Calculated properties

Q: What does PET-OMat-S (machine-learned potential) give for tetragonal Ru3Pt2NiAl2 (P4/mmm, No. 123) (remark: without LO-TO splitting)?
A: The ω_max(Γ) is 338 cm-1.

Task: estimate the PET-OMat-S (machine-learned potential) result for orthorhombic NiAl2Cu5 (Pmmm, No. 47).
Answer: formation energy per atom -0.2 eV atom⁻¹

Task: estimate the r2SCAN result for trigonal KNaCu2TeSe (P-3m1, No. 164).
Answer: formation energy per atom -0.7 eV atom⁻¹

Q: What does PBEsol give for CoNiCu3 (Imm2) (at 10 GPa)?
A: The largest Co–ligand distance in the first coordination shell is 2.475 Å and the dilatation ΔV/V is -4.626 %.